DFT results

Crystal, Space group, Case, Theory, Remark, Result, experiment
ordered RuGe0.25Si0.75, No. 146, ε_biax = +4.5% in the (11-20) plane, GGA-PBE, -, total energy per atom referenced to zero strain 57.52 meV atom⁻¹; avg. in-plane stress (+ = tension) 13.97 GPa, -
diantimony triselenide, No. 62, -4.5% axial strain along [001] at fixed cross-section, HSE06@PBE, "doubtful: the k-points may have missed a band edge, or a crossing of bands", calculated bandgap 1.0 eV, unstrained Sb2Se3 (Pnma): band gap = 1.2 eV (300 K)
CNbTa, No. 156, ε_biax = +3% in the (10-10) plane, RPBE, -, total energy per atom referenced to zero strain 32.50 meV atom⁻¹; avg. in-plane stress (+ = tension) 11.41 GPa, -
Al2AsIn6P7, No. 156, with the lattice vectors of Ga6Al2P7As, LDA, -, conduction-band effective mass 0.35 m0, -
MoSe6Te2W3, -, "2D slab, uniaxial strain εyy = +1%, y in-plane and ⊥ shortest lattice vector", Stillinger-Weber (force field), -, total energy per atom referenced to zero strain 1.113 meV atom⁻¹; uniaxial membrane stress (negative in compression) 1.087 N/m, -
MoNbSSe3, No. 156, -, PBE+D3(BJ), -, cell volume per atom 20 Å^3/atom, -
Mg2O3Zn, No. 164, ε_biax = -1.2% in the (0001) plane, rigid-ion Morse (force field), -, total energy per atom referenced to zero strain 3.136 meV atom⁻¹; avg. in-plane stress (+ = tension) -4.565 GPa, -
GaGeMn, No. 129, ε_biax = +0.5% in the (100) plane, PET-OMat-S (machine-learned potential), -, cell volume per atom 15 Å^3/atom, -